DFT results

Rb₃Ac(AsO₄)₂ (P-3m1) by r²SCAN shifted to the HSE06 gap => E_onset (direct absorption, α = 1/μm) 6.24 eV, calculated absorption threshold measured from the band-gap energy 0.76 eV, E_onset (direct absorption, α = 10/μm) 6.93 eV, direct absorption coefficient at 589 nm 0.00 per μm, ideal PCE at 0.5 μm absorber thickness (direct transitions only) 0.0 %
Ag₂NiO₃ (P-3m1) by r²SCAN+U => imaginary part of the interband dielectric function at 3 eV 1.6, imaginary part of the interband dielectric function at 5 eV 3.4
ordered Rb₀.₅Na₀.₅SnBr₃ (R3) by r²SCAN+rVV10 => m*_DOS (electrons) 1.9 m₀, effective density of states at the conduction band edge at 300 K 6.7e+19 cm⁻³, energy offset of the second conduction band from the first 0.00 eV, effective mass of a hole (m*_h) 0.33 m₀, density-of-states mass m_d* for holes 0.31 m₀, effective DOS N_v (T = 300 K) 4.4e+18 cm⁻³
C₆H₅FN₂O (P2₁/c) by r²SCAN+rVV10 shifted to the HSE06 gap => E_onset (direct absorption, α = 1/μm) 3.77 eV, calculated absorption threshold measured from the band-gap energy 0.05 eV, E_onset (direct absorption, α = 10/μm) 3.81 eV, direct absorption coefficient at 589 nm 0.00 per μm, ideal PCE at 0.5 μm absorber thickness (direct transitions only) 0.3 %
Sr₂Bi₂O₂Te₃ (C2/m) by GW (G0W0 from r²SCAN) => calculated VBM–CBM gap 1.48 eV
BiHgF₅ (C2/c) by DFT (r2SCAN) => mean Bi Bader volume 17.8 Å3, mean Hg Bader volume 18.5 Å3, mean F Bader volume 13.4 Å3
YScMg₂Pd₄ (R-3m) by DFT (r2SCAN) => intraband plasma frequency 5.92 eV, rms Fermi velocity ⟨v_F²⟩^(1/2) 6.86 ×10⁵ m/s, product of electrical resistivity ρ and carrier mean free path λ 9.92 ×10⁻¹⁶ Ω m², smallest principal plasma frequency 5.66 eV, maximum plasma frequency 6.05 eV, resistivity–mean free path product along the best axis 9.52 ×10⁻¹⁶ Ω m²
MgZr₂Al₂ (P4/mbm) by DFT (r2SCAN) => bulk modulus B 95 GPa
FeCuAl₂ (Fm-3m) by DFT (r2SCAN) => intraband plasma frequency 4.73 eV, rms Fermi velocity ⟨v_F²⟩^(1/2) 5.77 ×10⁵ m/s, product of electrical resistivity ρ and carrier mean free path λ 13.2 ×10⁻¹⁶ Ω m²
HfIrGe (P-62m) by DFT (r2SCAN) => real part of the dielectric function at 633 nm 12, ε_2 at 633 nm 19
Cu₅ZnAl₄ (P4/mmm) by DFT (r2SCAN) => imaginary part of the interband dielectric function at 0.5 eV 50, imaginary part of the interband dielectric function at 0.75 eV 30, imaginary part of the interband dielectric function at 1 eV 34, imaginary part of the interband dielectric function at 1.25 eV 43, imaginary part of the interband dielectric function at 1.5 eV 46, imaginary part of the interband dielectric function at 2 eV 38
CaY₂Co (P4/mmm) by DFT (r2SCAN) => maximum ρλ over the transport axes 384 ×10⁻¹⁶ Ω m²
Sn₂O₃ (C2/m) by r²SCAN+rVV10 shifted to the HSE06 gap => n_∞ 2.28, optical permittivity ε_opt 5.22, n at 589 nm 2.55, optical birefringence (λ → ∞) 0.469, optical birefringence at 589 nm 0.814, E_onset (direct absorption, α = 1/μm) 2.62 eV
Co₆CuP₄ (P-6m2) by DFT (r2SCAN) => bulk modulus B 227 GPa
Mo₅N₆ (P6₃/mcm) by DFT (r2SCAN) => real part of the dielectric function at 633 nm 6.4, ε_2 at 633 nm 24
NiCu₃Al₄ (P4/mmm) by DFT (r2SCAN) => first-neighbor distance r(Ni–Al) 2.48 Å, first-neighbor distance r(Cu–Al) 2.54 Å